When TiMn2Fe5 in I4/mmm (at 10 GPa) is calculated with DFT-r2SCAN (remark: doubtful), the magnetic moment is 0.69 μB per atom. When TlCdCrCl6 in P312, trigonal is calculated with SevenNet-0 (machine-learned potential) (remark: without LO-TO splitting), the highest zone-center phonon is 309 cm⁻¹. We ran evGW@r2SCAN on Ba4BiTe2I in I4/mmm, tetragonal and found that its computed band gap is 1.61 eV. When LiMgPtAs in F-43m, cubic is calculated with MACE-MPA-0 (machine-learned potential) (remark: without LO-TO splitting), the highest zone-center phonon is 292 cm⁻¹. When NbSn2 in Fddd, orthorhombic (at 1 GPa) is calculated with DFT-r2SCAN, the longest distance from Sn to its first shell of neighbours is 3.646 Å and the change in volume is -0.935 %. When TiPdGe in F-43m is calculated with DFT-r2SCAN, the bulk modulus is 149 GPa. When LaNi4Pb in Cmmm, orthorhombic is calculated with SOGGA (remark: doubtful: it includes the strain energy of another functional's geometry), the formation energy is -0.21 eV per atom. We ran AM05 on Hf2Ti4NiSb in Pm, monoclinic and found that its computed band gap is 0.00 eV.